{"compound": "PbSrHfNbO6", "space_group": "F-43m, no. 216", "method": "GGA-PBE", "formation energy per atom [eV per atom]": -2.64}
{"compound": "TaNbSe5", "space_group": "Pmn21, no. 31", "method": "MS2", "remark": "doubtful: it includes the strain energy of another functional's geometry", "formation energy per atom [eV per atom]": -0.41}
{"compound": "Ba2ZrPbO6", "space_group": "P4/mmm, no. 123", "method": "BLYP", "formation energy per atom [eV per atom]": -2.64}
{"compound": "SrNbO2Se", "space_group": "P4/mmm, no. 123", "method": "DFT-LDA", "formation energy per atom [eV per atom]": -2.37}
{"compound": "FeCuBC", "space_group": "Amm2, no. 38", "method": "r2SCAN meta-GGA", "remark": "not the ground state; doubtful: it includes the strain energy of another functional's geometry", "formation energy per atom [eV per atom]": 0.44}
{"compound": "NbMo2S3Se3", "space_group": "P3m1, no. 156", "method": "DFT-LDA", "remark": "doubtful: it includes the strain energy of another functional's geometry", "formation energy per atom [eV per atom]": -0.95}
{"compound": "NbMoC", "space_group": "P4/nmm, no. 129", "method": "r2SCAN meta-GGA", "formation energy per atom [eV per atom]": -0.48}
{"compound": "Tl3IrF6", "space_group": "Fm-3m, no. 225", "method": "GGA-PBEsol", "remark": "doubtful: it includes the strain energy of another functional's geometry", "formation energy per atom [eV per atom]": -1.54}
{"compound": "ZrTi", "space_group": "P-3m1, no. 164", "method": "GGA-PBEsol", "formation energy per atom [eV per atom]": 0.05}
{"compound": "Ga2PSb", "space_group": "Pmm2, no. 25", "method": "r2SCAN meta-GGA", "formation energy per atom [eV per atom]": -0.30}
{"compound": "HfGeSi2S8", "space_group": "P3m1", "method": "MACE-MPA-0 (machine-learned potential)", "formation energy per atom [eV per atom]": -0.29}
{"compound": "Sr2HfSnO6", "space_group": "P4/mmm, no. 123", "method": "WC", "remark": "doubtful: it includes the strain energy of another functional's geometry", "formation energy per atom [eV per atom]": -2.84}